crystal, symmetry, theory, result
Li2TaNbRu2Si2, "P-4m2, tetragonal", hybrid DFT (HSE06), computed bandgap 0.89 eV
ScPt9Ga2, "P4/mmm, tetragonal", DFT (r2SCAN), total DOS at the Fermi energy calculated with SOC 0.66 per eV per atom
Ba2ScAg3Bi4, "P-4m2, tetragonal", r2SCAN+rVV10, Ba 5d PDOS at EF (states/eV/Ba atom) 0.43; Sc 3d PDOS at EF (states/eV/Sc atom) 1.70; Ag 4d PDOS at EF (states/eV/Ag atom) 0.031; Bi 6s PDOS at EF (states/eV/Bi atom) 0.026; Bi 6p PDOS at EF (states/eV/Bi atom) 0.19
SeS2, "P1, triclinic", r2SCAN+SOC, valence-band spin-splitting energy 41 meV; valence-band spin-splitting strength αv 0.21 eV Å; conduction band spin-splitting energy 0.00 meV; SOC-induced spin-splitting parameter α (conduction band) 0.11 eV Å
CaZn17Al, "R3m, rhombohedral", DFT (r2SCAN), average Bader volume of Ca 13.4 Å3; average Bader volume of Zn 15.6 Å3; average Bader volume of Al 17.6 Å3
Y2Pt3ZnSi4, P-4m2, DFT (r2SCAN), ε2 at 3 eV excluding the intraband (Drude) term 13; ε2 at 5 eV excluding the intraband (Drude) term 8.2
MgCu2Au, "Pmmn, orthorhombic", DFT (r2SCAN), elastic constant C44 40.8 GPa; elastic constant C55 16.5 GPa; elastic constant C66 32.9 GPa
ThRu3C, "Pm-3m, cubic", DFT (r2SCAN), wavelength of the reflectance dip 490 nm; reflectance at the dip minimum 42 %
KSc(SO4)2, "C2/m, monoclinic", r2SCAN shifted to the HSE06 gap, "E_onset (direct absorption, α = 1/μm) 6.64 eV; computed energy difference ΔE (absorption onset minus band gap) 0.16 eV; E_onset (direct absorption, α = 10/μm) 6.85 eV; direct-transition absorption coefficient α(589 nm) 0.00 per μm; ideal solar cell efficiency for a 0.5 μm thick absorber with direct absorption only 0.0 %"
TiCrMnAl, F-43m, DFT (r2SCAN), average volume per atom 13.8 Å³ per atom
W8Fe, "I4/mmm, tetragonal", DFT (r2SCAN), magnetic moment 0.00 μB per atom
LaYSi, "I4/mmm, tetragonal", DFT (r2SCAN), reflectivity at 450 nm 42 %; reflectivity at 550 nm 48 %; reflectivity at 633 nm 52 %; reflectivity at 650 nm 52 %
La5Sc4In4, "I4/m, tetragonal", DFT (r2SCAN), formation energy per atom -0.42 eV per atom
MnNiPdPt, "Pmmm, orthorhombic", DFT (r2SCAN), "unsigned on-site spin magnetic moment (Mn, w/ SOC) 3.96 Bohr magnetons; unsigned on-site spin magnetic moment (Ni, w/ SOC) 0.86 Bohr magnetons; unsigned on-site spin magnetic moment (Pd, w/ SOC) 0.32 Bohr magnetons; unsigned on-site spin magnetic moment (Pt, w/ SOC) 0.32 Bohr magnetons; net μ_spin (SOC) 5.36 μB per formula unit"
Zr4InSi, "P4/mcc, tetragonal", DFT (r2SCAN), incompressibility 113 GPa
Y2MnNiGe4, "Amm2, orthorhombic", DFT (r2SCAN), magnetic moment 0.00 μB per atom